Calculated properties

Within transition-state theory on rev-vdW-DF2//r²SCAN+rVV10, HfCl4 adsorbed on a full inhibitor layer of CF3COOH (bound by CF3COOH → C2OF3* + O* + ½ H2; 3.4 per nm²), less one molecule per cell, on clean (110) surface of tungsten (supercell area of 1.48 nm²) (remark: not checked against measurements; with estimated vibrations) is found to have an Arrhenius activation energy for molecular desorption (250 °C) of 1.08 eV, a log10 of the rate coefficient for molecular desorption in s⁻¹ at 150 °C of 5.4, a log10 of the rate coefficient for molecular desorption in s⁻¹ at 250 °C of 7.9 and a log10 of the rate coefficient for molecular desorption in s⁻¹ at 350 °C of 9.6.
Within transition-state theory on optB88-vdW//r²SCAN+rVV10, Mo(CO)6 adsorbed on a full inhibitor layer of benzenethiol (bound by PhSH → C6H5* + S* + ½ H2; 2.0 per nm²) on clean (110) surface of molybdenum (supercell area of 1.54 nm²) (remark: not checked against measurements; with estimated vibrations) is found to have an Arrhenius activation energy for molecular desorption (250 °C) of 0.47 eV, a log10 of the rate coefficient for molecular desorption in s⁻¹ at 150 °C of 10.8, a log10 of the rate coefficient for molecular desorption in s⁻¹ at 250 °C of 11.9 and a log10 of the rate coefficient for molecular desorption in s⁻¹ at 350 °C of 12.6.
H2O adsorbed on a full inhibitor layer of acetic acid (bound by AcOH + OH* → C2H3O2* + H2O; 0.7 per nm²) on methylated amorphous SiO2 (a model of SiOCH), with 2.8 Si-CH3 and 1.4 OH per nm² (1.45 nm² cell) was studied in transition-state theory on ωB97M-V//r²SCAN+rVV10 (remark: r2SCAN+rVV10 missed its lab check on layers' densities and losses; one patch of a glass that a learned potential made; the slab may have a lower form), where its Arrhenius activation energy for molecular desorption (250 °C) equals 0.37 eV, its log10 of the rate coefficient for molecular desorption in s⁻¹ at 150 °C equals 10.7, its log10 of the rate coefficient for molecular desorption in s⁻¹ at 250 °C equals 11.6, its log10 of the rate coefficient for molecular desorption in s⁻¹ at 350 °C equals 12.1 and its log10 of the rate coefficient for molecular desorption in s⁻¹ at 450 °C equals 12.5.
Within transition-state theory on r²SCAN+rVV10, HfCl4 adsorbed on a full inhibitor layer of 3-hexyne (bound by hexyne + H* → C6H11*; 2.8 per nm²), less one molecule per cell, on Cu2O(100) model of the Cu native oxide, with 5.6 bridging OH sites per nm² (supercell area of 1.43 nm²) (remark: not checked against measurements; with estimated vibrations) is found to have an Arrhenius activation energy for molecular desorption (250 °C) of 1.44 eV, a base-10 logarithm of the Arrhenius A factor for non-dissociative desorption in s⁻¹ at 250 °C of 17.1, a log10 of the rate coefficient for molecular desorption in s⁻¹ at 150 °C of 0.0, a log10 of the rate coefficient for molecular desorption in s⁻¹ at 250 °C of 3.3 and a log10 of the rate coefficient for molecular desorption in s⁻¹ at 350 °C of 5.5.
H2O adsorbed on a full inhibitor layer of hexafluoroacetylacetone (enol) (bound by Hhfac + NH2* → C5HO2F6* + NH3; 1.7 per nm²) on amorphous Si3N4 surface with 4.3 NH2 nm⁻² and 4.3 NH nm⁻² (supercell area of 1.16 nm²) was studied in transition-state theory on optB88-vdW//r²SCAN+rVV10 (remark: r2SCAN+rVV10 missed its lab check on layers' densities and losses; one patch of a glass that a learned potential made; the slab has a lower form), where its Arrhenius activation energy for molecular desorption (250 °C) equals 0.23 eV, its log10 of the rate coefficient for molecular desorption in s⁻¹ at 150 °C equals 12.4 and its log10 of the rate coefficient for molecular desorption in s⁻¹ at 250 °C equals 12.9.
Within transition-state theory on rev-vdW-DF2//r²SCAN+rVV10, 3-hexyne adsorbed on bare C54-phase TiSi2(001) (supercell area of 1.57 nm²) (remark: not checked against measurements; the adsorbed molecule has a nearly broken bond; the slab has a lower form) is found to have an Arrhenius activation energy for molecular desorption (250 °C) of 2.80 eV, a log10 of the rate coefficient for molecular desorption in s⁻¹ at 150 °C of -13.4, a log10 of the rate coefficient for molecular desorption in s⁻¹ at 250 °C of -7.0, a log10 of the rate coefficient for molecular desorption in s⁻¹ at 350 °C of -2.7 and a log10 of the rate coefficient for molecular desorption in s⁻¹ at 450 °C of 0.4.
Trimethylaluminium adsorbed on a full inhibitor layer of aniline (bound by aniline → C6H6N* + ½ H2; 1.9 per nm²) on clean (0001) surface of ruthenium (supercell area of 1.57 nm²) was studied in transition-state theory on r²SCAN+rVV10 (remark: not checked against measurements; with estimated vibrations), where its Arrhenius activation energy for molecular desorption (250 °C) equals 1.59 eV, its base-10 logarithm of the Arrhenius A factor for non-dissociative desorption in s⁻¹ at 250 °C equals 18.5, its log10 of the rate coefficient for molecular desorption in s⁻¹ at 150 °C equals -0.4, its log10 of the rate coefficient for molecular desorption in s⁻¹ at 250 °C equals 3.2 and its log10 of the rate coefficient for molecular desorption in s⁻¹ at 350 °C equals 5.6.
Tetrakis(dimethylamido)hafnium adsorbed on a full inhibitor layer of hexanethiol (bound by HexSH + OH* → C6H13S* + H2O; 4.2 per nm²), less one molecule per cell, on a-HfO2 (6.7 OH/nm²) (supercell area of 1.19 nm²) was studied in transition-state theory on HSE06-D3(BJ)//r²SCAN+rVV10 (remark: not checked against measurements; one patch of a glass that a learned potential made; the reference layer relaxed to a lower form; with estimated vibrations), where its Arrhenius activation energy for molecular desorption (250 °C) equals 0.69 eV, its log10 of the rate coefficient for molecular desorption in s⁻¹ at 150 °C equals 10.8 and its log10 of the rate coefficient for molecular desorption in s⁻¹ at 250 °C equals 12.4.
Tricarbonyl(trimethylenemethane)ruthenium adsorbed on a full inhibitor layer of (dimethylamino)trimethylsilane (bound by SiMe3(NMe2) + H* → SiC3H9* + C2H7N; 3.0 per nm²), less one molecule per cell, on hydroxylated monoclinic ZrO2(-111) with 4.5 bridging OH nm⁻² (supercell area of 1.33 nm²) was studied in transition-state theory on optB88-vdW//r²SCAN+rVV10 (remark: not checked against measurements; with estimated vibrations), where its Arrhenius activation energy for molecular desorption (250 °C) equals 0.96 eV, its log10 of the rate coefficient for molecular desorption in s⁻¹ at 150 °C equals 6.0, its log10 of the rate coefficient for molecular desorption in s⁻¹ at 250 °C equals 8.2 and its log10 of the rate coefficient for molecular desorption in s⁻¹ at 350 °C equals 9.7.
MoCl5 adsorbed on a full inhibitor layer of pyrrole (bound by pyrrole + OH* → C4H4N* + H2O; 2.7 per nm²), less one molecule per cell, on amorphous Al2O3 with 7.2 OH per nm² (1.11 nm² cell) was studied in transition-state theory on rev-vdW-DF2//r²SCAN+rVV10 (remark: not checked against measurements; one patch of a glass that a learned potential made; the slab has a lower form; with estimated vibrations), where its Arrhenius activation energy for molecular desorption (400 °C) equals 1.47 eV, its log10 of the rate coefficient for molecular desorption in s⁻¹ at 250 °C equals 3.5, its log10 of the rate coefficient for molecular desorption in s⁻¹ at 400 °C equals 6.7 and its log10 of the rate coefficient for molecular desorption in s⁻¹ at 550 °C equals 8.7.
MoO2Cl2 adsorbed on a full inhibitor layer of acetic acid (bound by AcOH + OH* → C2H3O2* + H2O; 5.7 per nm²), less one molecule per cell, on wurtzite CoO(0001) with 5.7 bridging OH per nm² (a model of cobalt's native oxide) (1.40 nm² cell) was studied in transition-state theory on HSE06-D3(BJ)//r²SCAN+rVV10 (remark: not checked against measurements; with estimated vibrations), where its Arrhenius activation energy for molecular desorption (400 °C) equals 1.78 eV, its log10 of the rate coefficient for molecular desorption in s⁻¹ at 250 °C equals 0.1, its log10 of the rate coefficient for molecular desorption in s⁻¹ at 400 °C equals 4.0 and its log10 of the rate coefficient for molecular desorption in s⁻¹ at 550 °C equals 6.4.
RuO4 adsorbed on a full inhibitor layer of ethanethiol (bound by EtSH → C2H5S* + ½ H2; 5.0 per nm²), less one molecule per cell, on clean TiN(100) surface (supercell area of 1.78 nm²) was studied in transition-state theory on optB88-vdW//r²SCAN+rVV10 (remark: not checked against measurements; with estimated vibrations), where its Arrhenius activation energy for molecular desorption (250 °C) equals 6.00 eV, its log10 of the rate coefficient for molecular desorption in s⁻¹ at 150 °C equals -53.7, its log10 of the rate coefficient for molecular desorption in s⁻¹ at 250 °C equals -40.0 and its log10 of the rate coefficient for molecular desorption in s⁻¹ at 350 °C equals -30.7.
Bis(ethylcyclopentadienyl)ruthenium adsorbed on a full inhibitor layer of (dimethylamino)trimethylsilane (bound by SiMe3(NMe2) + H* → SiC3H9* + C2H7N; 3.4 per nm²) on a-TiO2 (4.1 OH/nm²) (supercell area of 1.46 nm²) was studied in transition-state theory on optB88-vdW//r²SCAN+rVV10 (remark: not checked against measurements; one patch of a glass that a learned potential made; with estimated vibrations), where its Arrhenius activation energy for molecular desorption (250 °C) equals 0.86 eV, its log10 of the rate coefficient for molecular desorption in s⁻¹ at 150 °C equals 8.0, its log10 of the rate coefficient for molecular desorption in s⁻¹ at 250 °C equals 10.0 and its log10 of the rate coefficient for molecular desorption in s⁻¹ at 350 °C equals 11.3.
HfCl4 adsorbed on a full inhibitor layer of acetylacetone (enol) (bound by Hacac + OH* → C5H7O2* + H2O; 3.1 per nm²) on amorphous Ta2O5 with 4.7 OH per nm² (1.27 nm² cell) was studied in transition-state theory on rev-vdW-DF2//r²SCAN+rVV10 (remark: not checked against measurements; one patch of a glass that a learned potential made; the slab has a lower form; with estimated vibrations), where its Arrhenius activation energy for molecular desorption (250 °C) equals 1.50 eV, its log10 of the rate coefficient for molecular desorption in s⁻¹ at 150 °C equals -0.1, its log10 of the rate coefficient for molecular desorption in s⁻¹ at 250 °C equals 3.4 and its log10 of the rate coefficient for molecular desorption in s⁻¹ at 350 °C equals 5.7.
MoO2Cl2 adsorbed on amorphous InGaZnO4 with 6.9 OH per nm² (1.16 nm² cell) was studied in transition-state theory on rev-vdW-DF2//r²SCAN+rVV10 (remark: not checked against measurements; one patch of a glass that a learned potential made; the adsorbed molecule has a nearly broken bond; the slab has a lower form), where its Arrhenius activation energy for molecular desorption (250 °C) equals 1.50 eV, its log10 of the rate coefficient for molecular desorption in s⁻¹ at 150 °C equals 1.4, its log10 of the rate coefficient for molecular desorption in s⁻¹ at 250 °C equals 4.8, its log10 of the rate coefficient for molecular desorption in s⁻¹ at 350 °C equals 7.1 and its log10 of the rate coefficient for molecular desorption in s⁻¹ at 450 °C equals 8.8.
Within transition-state theory on rev-vdW-DF2//r²SCAN+rVV10, methylsilane adsorbed on amorphous Si2N2O with 1.7 NH2, 3.4 OH and 3.4 NH per nm² (1.18 nm² cell) (remark: not checked against measurements; one patch of a glass that a learned potential made; the slab has a lower form) is found to have an Arrhenius activation energy for molecular desorption (250 °C) of 0.24 eV, a log10 of the rate coefficient for molecular desorption in s⁻¹ at 150 °C of 12.2, a log10 of the rate coefficient for molecular desorption in s⁻¹ at 250 °C of 12.7 and a log10 of the rate coefficient for molecular desorption in s⁻¹ at 350 °C of 13.1.
(dimethylamino)trimethylsilane adsorbed on clean (111) surface of copper (supercell area of 0.88 nm²) was studied in transition-state theory on optB88-vdW//r²SCAN+rVV10 (remark: not checked against measurements), where its Arrhenius activation energy for molecular desorption (250 °C) equals 0.73 eV, its log10 of the rate coefficient for molecular desorption in s⁻¹ at 150 °C equals 9.2, its log10 of the rate coefficient for molecular desorption in s⁻¹ at 250 °C equals 10.9, its log10 of the rate coefficient for molecular desorption in s⁻¹ at 350 °C equals 12.0 and its log10 of the rate coefficient for molecular desorption in s⁻¹ at 450 °C equals 12.8.
Tetrakis(tert-butoxo)hafnium adsorbed on AlN(0001) surface terminated by NH2 on three quarters of the top Al and by NH3 on the remaining quarter (supercell area of 1.00 nm²) was studied in transition-state theory on ωB97M-V//r²SCAN+rVV10 (remark: not checked against measurements; crowded by its periodic images; the polar slab has an unscreened field), where its Arrhenius activation energy for molecular desorption (250 °C) equals 1.18 eV, its log10 of the rate coefficient for molecular desorption in s⁻¹ at 150 °C equals 5.3, its log10 of the rate coefficient for molecular desorption in s⁻¹ at 250 °C equals 8.0, its log10 of the rate coefficient for molecular desorption in s⁻¹ at 350 °C equals 9.8 and its log10 of the rate coefficient for molecular desorption in s⁻¹ at 450 °C equals 11.1.
Within transition-state theory on rev-vdW-DF2//r²SCAN+rVV10, HfCl4 adsorbed on clean TiC(100) surface (supercell area of 1.21 nm²) (remark: not checked against measurements) is found to have an Arrhenius activation energy for molecular desorption (250 °C) of 2.45 eV, a log10 of the rate coefficient for molecular desorption in s⁻¹ at 150 °C of -10.9, a log10 of the rate coefficient for molecular desorption in s⁻¹ at 250 °C of -5.3, a log10 of the rate coefficient for molecular desorption in s⁻¹ at 350 °C of -1.5 and a log10 of the rate coefficient for molecular desorption in s⁻¹ at 450 °C of 1.2.
MoCl5 adsorbed on a full inhibitor layer of aniline (bound by aniline → C6H6N* + ½ H2; 4.3 per nm²), less one molecule per cell, on clean NiAl(110) surface (supercell area of 0.92 nm²) was studied in transition-state theory on r²SCAN+rVV10 (remark: not checked against measurements; the inhibitors move aside, over an unknown barrier; with estimated vibrations), where its Arrhenius activation energy for molecular desorption (400 °C) equals 2.51 eV, its base-10 logarithm of the Arrhenius A factor for non-dissociative desorption in s⁻¹ at 400 °C equals 17.8, its log10 of the rate coefficient for molecular desorption in s⁻¹ at 250 °C equals -6.4, its log10 of the rate coefficient for molecular desorption in s⁻¹ at 400 °C equals -1.0 and its log10 of the rate coefficient for molecular desorption in s⁻¹ at 550 °C equals 2.4.
Tetrakis(dimethylamido)hafnium adsorbed on a full inhibitor layer of bis(dimethylamino)dimethylsilane (bound by SiMe2(NMe2)2 → SiC6H17N2* + ½ H2; 1.2 per nm²), less one molecule per cell, on clean (111) surface of platinum (supercell area of 1.67 nm²) was studied in transition-state theory on r²SCAN+rVV10 (remark: not checked against measurements; with estimated vibrations), where its Arrhenius activation energy for molecular desorption (250 °C) equals 3.48 eV, its base-10 logarithm of the Arrhenius A factor for non-dissociative desorption in s⁻¹ at 250 °C equals 23.0, its log10 of the rate coefficient for molecular desorption in s⁻¹ at 150 °C equals -18.5, its log10 of the rate coefficient for molecular desorption in s⁻¹ at 250 °C equals -10.6 and its log10 of the rate coefficient for molecular desorption in s⁻¹ at 350 °C equals -5.2.